Computed values

GaAl2N3 (Cm, monoclinic), ordered Cm structure with 44% unlike-atom pairs by HSE03 (remark: doubtful: it includes the strain energy of another functional's geometry) => configurational energy relative to the ordered Cm structure containing 50% unlike pairs 0.876 meV per atom
In3P2As (Cm, monoclinic), ordered Cm structure with 44% unlike-atom pairs by r2SCAN => configurational energy relative to the ordered Cm structure containing 50% unlike pairs 1.599 meV per atom
ordered Ga0.5Al0.5N (Cm, monoclinic), ordered Cm structure with 56% unlike-atom pairs by PBEsol+D3(BJ) (remark: doubtful: it includes the strain energy of another functional's geometry) => configurational energy relative to the ordered Cm structure containing 50% unlike pairs -1.292 meV per atom
In3As2Sb (Cm, monoclinic) by LDA (remark: doubtful: it includes the strain energy of another functional's geometry) => configurational energy relative to the ordered Cm structure containing 50% unlike pairs 5.440 meV per atom
ordered WS0.75Se1.25 (Cm, monoclinic), ordered Cm structure with 40% unlike-atom pairs by PBE+D3(BJ) => configurational energy relative to the ordered Cm structure containing 50% unlike pairs 2.537 meV per atom
W4S5Se3 (Cm), Cm order with 35% unlike pairs by LDA (remark: doubtful: it includes the strain energy of another functional's geometry) => configurational energy relative to the ordered Cm structure containing 50% unlike pairs 5.864 meV per atom